Simulation summary

OH-terminated amorphous HfO2 (6.7 OH nm⁻²), surface Hf atom (bonded to 6 O, and to O of the adsorbate; 3.3 Å below the adsorbate-free surface's top heavy atom) beside intact adsorbed Si(OEt)4, adsorbed at an areal density of 0.84/nm² | r2SCAN on r2SCAN+rVV10 geometries (remark: one small patch, and a learned potential made the glass; a bond of the surface opens) | Bader atomic charge q(Hf) in the electronic ground state: 2.65 e | Bader charge of Hf with the core hole (hole charge included): 2.79 e